Computed values

| Formula | Space group | System | Theory | Remark | Net magnetic moment [μB per atom] |
|---|---|---|---|---|---|
| cobalt indium oxide Co3In2O8 | No. 12 | (110) facet, 4.9-Å-thick slab | r2SCAN | - | 0.38 |
| Co-Ag-Cu compound CoAgCu2 | No. 160 | (11-20) facet, 6.5-Å-thick slab | HSE06 | - | 0.50 |
| Ni-Pt-Pd-Tl compound Ni3PtPd8Tl4 | No. 139 | - | PBEsol | - | 0.13 |
| Ta-Fe-Ga compound Ta2Fe3Ga | No. 194 | (10-10) facet, 12.5-Å-thick slab | HSEsol | - | 1.19 |
| Fe-Pt compound Fe2Pt | - | slab model of the (001) surface, ~11 Å thick, outermost Fe replaced by Ni | r2SCAN | - | 1.78 |
| MgVCo2 | P4/mmm | (110) surface, 6.1 Å film | r²SCAN+rVV10 | doubtful | 0.21 |
| Mn-Co-Ga compound MnCo4Ga5 | No. 123 | - | r2SCAN | - | 0.46 |
| Mn4GeS8 | - | (001) film, about 14 Å thick (on the ordered crystal's own axes) | optB88-vdW | - | 0.29 |
| scandium tantalum niobium germanide Sc2TaNbGe2 | - | slab model of the (001) surface, ~15 Å thick, outermost Sc replaced by Ti | HISS | - | 0.36 |
| IrCo6Ni5 | Immm | (001) surface, 5.2 Å film | r2SCAN | - | 1.43 |
| lithium cobalt oxide Li3CoO | No. 166 | - | r²SCAN-L | - | 0.40 |
| Ti-Pd-Sn compound Ti2Pd2Sn | No. 166 | (0001) facet, 9.5-Å-thick slab | PBEsol | - | 0.00 |
| Fe-Ni-Pt-In compound FeNi5Pt8In2 | No. 69 | - | HSE06 | - | 0.66 |
| TaNb2W2Mo | - | (100) film, about 10 Å thick (on the ordered crystal's own axes), with Co for the outermost Mo | BLYP | - | 0.06 |
| YRu2GeSi | - | (100) film, about 8 Å thick, with Co for the outermost Ru | r2SCAN | doubtful | 0.15 |
| Fe-Co-Ni compound FeCoNi3 | No. 160 | (11-20) facet, 7.4-Å-thick slab | r2SCAN | - | 1.44 |
| Li2MnBr2Cl2 | No. 25 | - | PBEsol | - | 0.71 |
| manganese gold oxide MnAuO3 | No. 11 | (100) facet, 13.3-Å-thick slab | PBEsol | not the ground state | 0.66 |
| SrCuMnTe3 | P21/m | - | HISS | - | 0.69 |
| Co-Cu-In-Bi compound CoCuInBi | No. 26 | (110) facet, 6.4-Å-thick slab | r2SCAN | - | 0.32 |
| VNbO4 | P2/c | (001) surface, 5.0 Å film | r2SCAN | - | 0.33 |
| manganese nickel fluoride MnNiF6 | No. 148 | (11-20) facet, 4.9-Å-thick slab | HSE06 | - | 0.62 |
| Ti-Pt-Al compound Ti2PtAl3 | No. 194 | (10-10) facet, 8.9-Å-thick slab | r2SCAN | - | 0.35 |
| hafnium manganese phosphide HfMn2P2 | - | slab model of the (100) surface, ≈8-Å-thick layer with the outermost Mn substituted by Cr, indices in the ordered crystal's lattice basis | PBEsol | - | 0.37 |